amorphous SiO2 with 4.1 OH per 100 Å² of surface, reaction O-H* + AlEt3 → O-AlEt2* + C2H6 (AlEt3 = triethylaluminium), 10 Pa gas pressure, 1.45 nm² cell by transition-state theory on r2SCAN+rVV10 (remark: this method missed its lab check on sticking probabilities; one patch of a glass that a learned potential made; the slab has a lower form) -> log10(r_net / s⁻¹) per site at 150 °C, competing reactions neglected 4.4, log10(r_net / s⁻¹) per site at 250 °C, competing reactions neglected 4.3, log10(r_net / s⁻¹) per site at 350 °C, competing reactions neglected 4.3, log10(r_net / s⁻¹) per site at 450 °C, competing reactions neglected 4.2